r2SCAN-D4/SMD//B3LYP-D4 gives the aqueous cleavage of the Si-Si bond of SiF3-SiH2PH2 (a cluster model of phosphorus-doped silicon) by OH⁻ (3 further explicit waters, etchant at 1 mol/L, associative path) (remark: this method missed its lab check; no saddle was found, so a constrained structure stands in for it) a G(TS1) − G(separated reactants) for Si–O bond formation with H transfer at 25 °C of 36.3 kJ mol⁻¹. ωB97M-V//ωB97X-D3(BJ) gives the gas-phase dissociation PtHMe(cod)⁺ → PtHMe + cod⁺ (cod: 1,5-cyclooctadiene) (remark: not checked against measurements) a ΔE_diss(0 K) of 3.36 eV. r²SCAN gives NiGe (Pnma) (MnP-type structure, axes b < a < c, in shear on (010) along [001], other stresses relaxed) a strain normal to the shear plane at 1.4% shear strain of 0.0 %, a strain normal to the shear plane at 3.5% shear strain of 0.2 %, a strain normal to the shear plane at 7% shear strain of 0.9 %, a strain normal to the shear plane at 8.8% shear strain of 1.1 %, a strain normal to the shear plane at 9.2% shear strain of 1.2 % and a strain normal to the shear plane at 9.6% shear strain of 1.2 %. TASK on r2SCAN+rVV10 geometries gives 2H-WS₂:Os (P63/mmc, [Os] = 7.7×10²⁰ cm⁻³, 4.17% of W sites) (bulk vdW solid, neutral dopant array, undoped-host lattice parameters from r2SCAN+rVV10, site point group mm2, SOC off) (remark: not checked against measurements) an undoped-host energy of the conduction valley 0.25 of the way from K toward H, measured from the CBM of 0.022 eV and a change upon doping in the energy offset from the CBM of the conduction valley at fractional position 0.25 on the path from K to H of -0.106 eV. RPBE//r2SCAN+rVV10 predicts that the reaction O-GaEt2* + O3 → O-GaEt(CH2CH2-OOOH)* (oxidant's insertion; following O-H* + GaEt3 → O-GaEt2* + C2H6; the grafted Ga is bonded to one O and one OH of the surface) on hydroxylated (101) surface of α-cristobalite SiO₂, 4.9 OH nm⁻², all single silanols (surface supercell of 1.63 nm²) (remark: not checked against measurements) has a reaction energy relative to the separated reactants of -1.38 eV and a ΔE_rxn from the separated reactants to the product, at the most favourable site found of -1.68 eV. ωB97M-V/C-PCM//B3LYP-D4 gives the aqueous cleavage of the Zr-O bond of Zr(OH)3-OZr(OH)3 (a cluster model of ZrO2) by OH⁻ (no further explicit waters, etchant at 1 mol/L, hydrolysis) (remark: this method missed its lab check; the change with temperature is unreliable; the metal has fewer neighbors than in many solids, so may react far more easily than its film; the metal may hold too few waters; with so few waters the barrier may be far off; ωB97M-V's barriers on metals are below measured ones; forms with a further bridge, which can be much lower, were left out) a base-10 logarithm of the per-bond Eyring rate in s⁻¹ at 80 °C and an etchant concentration of 1 mol L⁻¹ of -3.2. r2SCAN+rVV10 gives a gain peak (mostly the Si-H stretch of SiH2 bonded to C and Ge) in the infrared difference spectrum (after less before, reacting groups only, field normal to the surface, 20 cm-1 line width) of the step SiH3CH3(g) → SiH2CH3* + H* (at the two atoms of one dimer (bare Ge and bare Ge)) on clean Ge(001)-(2×1) surface (simulation cell of 2.6 nm²) (remark: the product may have lower forms) a harmonic wavenumber of 2199 cm⁻¹. GGA-PBEsol gives interstitial B next to a vacancy of Ru in RuSi (Pm-3m) (remark: not checked against measurements) a relative formation energy of B (most stable site = 0) under extreme Ru-rich conditions, at which a native defect forms at no energy cost of 2.86 eV, a relative formation energy of B (most stable site = 0) under extreme Si-rich conditions, at which a native defect forms at no energy cost of 0.00 eV and a relative formation energy of B (most stable site = 0) at chemical potentials midway between the two limits of 1.31 eV. HSE gives Fe on Ga's site next to Zn on Ga's site in wurtzite GaN (P63mc) (charge -1, spin 5/2, about Cs symmetry, nucleus: Ga with 4 N at 1.94 to 1.95 Å, 3.19 Å from the atom with the most spin, mean of 2 alike, the lower in isotropic coupling's size of 2 such) a ⁶⁹Ga nuclear quadrupole coupling eQV_zz/h of -1.87 MHz, a quadrupole asymmetry parameter of 0.78, a spin density integrated over the atom's Voronoi cell of 0.008 electrons, a local s-channel spin population (PAW-sphere projection) of 0.002 electrons, a p-orbital spin population in the atom's PAW sphere of 0.004 electrons and an integrated d spin density inside the atomic PAW sphere of 0.004 electrons. r²SCAN predicts that F at a vacancy trap site in osmium (Os) (P6₃/mmc) (fluorine uptake from gaseous F₂ at a site bordered by 3 Os, counting the cost of creating the vacancy) (remark: not checked against measurements) has a dissolution energy neglecting zero-point vibrations of 2.94 eV and a ZPE-corrected solution energy of 2.97 eV. HSE predicts that the Sn_Si-Crᵢ complex in silicon (Si) (charge +1, spin 5/2, about C2v symmetry, nucleus: Cr with 9 Si at 2.48 to 2.78 Å and 1 Sn at 2.84 Å, part of the defect and with the most spin) (remark: transition-metal guests' couplings missed their lab check; the orbital term is left out, and may be large) has a ⁵³Cr hyperfine tensor eigenvalue with the smallest absolute value of 17.4 MHz, an intermediate-magnitude principal value of the ⁵³Cr hyperfine tensor of 17.5 MHz, a largest-magnitude principal value of the ⁵³Cr hyperfine tensor of 17.5 MHz and a core contribution to the hyperfine constant A_iso(⁵³Cr) of 42.7 MHz. DD-RSH-CAM predicts that a Na_Pb center in tetragonal perovskite lead titanate has a d_min(Na–O), q = +1 of 2.39 Å and an off-center distance of the Na dopant, charge state +1 of 0.16 Å. HSE gives La on Hf's site next to La on Hf's site in HfO2 (Pca21) (charge -1, spin 1/2, about C1 symmetry, nucleus: La with 8 O at 2.21 to 3.02 Å, part of the defect, 4.72 Å from the atom with the most spin) (remark: this charge is never the stable one; the defect's images may have set the spin's place; the electron may be partly the host's own; the isotropic part lacks core polarization) an A_iso(¹³⁹La) of 28.1 MHz and an anisotropic ¹³⁹La hyperfine coupling constant b (A∥ = a + 2b) of 16.0 MHz. BEEF-vdW on rev-vdW-DF2 geometries predicts that an ordered monolayer of the alkyne C20H38 (R-C≡CH → RCC* + ½ H2, R = octadecyl) on bare Al(111) surface (areal density 3.63 nm⁻², 1-molecule supercell) (remark: not checked against measurements) has a work function of the bare surface of 4.29 eV. GGA-PBEsol predicts that polar Pca2₁ HfO₂ containing Ca on 6.25% of cation sites together with compensating O-site vacancies on 3.12% of O sites (on a (111) polar-phase template at 0% epitaxial strain, in its own energetically favored orientation, one Hf₃₀Ca₂O₆₂ quasirandom configuration) (remark: not checked against measurements) has an energy relative to the polar orthorhombic Pca2_1 film of 0.0 meV per formula unit. DD-RSH-CAM gives La on Mg's site in MgZn3Se4 (P-43m) (an ordered alloy) (remark: this method missed its lab check) a highest stable charge state of 1 e and a minimum stable charge state of 0.00 e.